Calculated properties

* the reaction HCOOH* → CHOH* + O* on Mo(321) precovered with 7.2 Cl per nm², 1.11 nm² cell: optB88-vdW//rev-vdW-DF2 (remark: not checked against measurements; the layer rearranges into a higher form than its reference, and a lower one may exist) energy change of the surface reaction, each species adsorbed on its own -0.98 eV
* O_C defect near the polar-face SiO2/4H-SiC interface, in 4H-SiC, 6.2 Å from interface 2 on the C face (000-1) facing SiO2, bonded to 4 Si: HSE06 (remark: one site in one model; this method missed its lab check) +2/+1 trap level above the valence band edge of 4H-SiC 2.08 eV, EC − ε(+2/+1) of 4H-SiC 1.05 eV, Et − Ev (+2/+1), a-SiO2 4.53 eV, CTL (+2/+1) depth below the a-SiO2 CBM 2.94 eV, +1/0 trap level above the valence band edge of 4H-SiC 2.38 eV, EC − ε(+1/0) of 4H-SiC 0.75 eV
* amorphous SiO_x network with stoichiometry x = 1.75 (represented by Si40O70), reaction Si-O + HCl → Si-Cl + H-O of one molecule with one Si-O bond, at one 1.65 Å bond picked for a low transition state, with the attacked Si bonded to 3 O and 1 Si, and the leaving O to 2 Si at an angle of 146° to the bond, before the molecule comes: r2SCAN+rVV10 (remark: the glass is a bond-switching model) Bader atomic charge Q of the attacked silicon centre 2.42 e, net atomic charge of the leaving O from Bader analysis -1.64 e
* zircon-type hafnium orthosilicate, K substitutional on Hf (KHf): r2SCAN with HSE06 band edges (remark: a further charge may be stable) lowest stable charge state q -3 e
* InF3 (01-12) surface, reaction In* + F* + Htfac(g) → In(tfac)* + HF(g) (tfac = trifluoroacetylacetonate) at a top In atom (originally bonded to 6 F), 1.17 nm² surface cell: RPBE//r2SCAN+rVV10 (remark: not checked against measurements) reaction energy of the ligand uptake step 0.39 eV
* AB-type thermal Ru ALD on Ru(10-15) (A = Ru(EtPh)(chd), B = HCOOH), doses: 10 Pa for 2 s then 100 Pa for 10 s, with 5 s purges, PhEt: ethylbenzene, chd: 1,3-cyclohexadiene: a mean-field microkinetic model on r2SCAN+rVV10//rev-vdW-DF2 (worse than guessing on published processes) (remark: this model missed its lab check; every site acts as a step edge in the model; the precursor already loosens a ligand as it lands; the model has no sink for the precursor's carbon, so any that stays limits growth; self-limited growth; growth that counts as self-limited may still rise with the dose) net per-cycle Ru growth at 300 °C 0.26 atoms/nm²
* decomposition of surface-bound N2H4 to 2 surface-bound NH2 fragments on the Pt(111) facet: optB88-vdW//rev-vdW-DF2 (remark: not checked against measurements) energy change of the surface reaction, each species adsorbed on its own -0.64 eV
* diamond cubic Si (Fd-3m), Ga on Si's site next to Zn on Si's site, net spin 1 μB at charge 0 and 0 μB at charge -1: HSE06 (remark: such values missed their lab check) emission FWHM at 0 K for electron capture in charge state 0 0.12 eV, emission FWHM at 0 K for hole capture in charge state -1 0.06 eV